Crystal	Method	Remark	Harmonic free energy of adsorption at 10 Pa and 200 °C [eV]	Harmonic free energy of adsorption at 10 Pa and 300 °C [eV]	Harmonic free energy of adsorption at 10 Pa and 400 °C [eV]
HF adsorbed on Al/Cu-terminated η2-CuAl(001) (axes b < c < a)	optB88-vdW//rev-vdW-DF2	the same calculation in rev-vdW-DF2 missed its lab check on binding energies	0.60	0.81	1.02
AlH(CH$_3$)Cl adsorbate on Ni$_2$Al$_3$(10-11), Al-terminated	rev-vdW-DF2	this method missed its lab check on binding energies	-0.95	-0.68	-0.41
CH3N(CH3)CH2C(CH3)O adsorbed on Al-terminated NiAl(100)	RPBE//rev-vdW-DF2	the same calculation in rev-vdW-DF2 missed its lab check on binding energies	-0.20	0.13	0.46